SnV<sub>4</sub>Te<sub>8</sub> in F-43m by HSE06 → theoretical gap of one spin 0.53 eV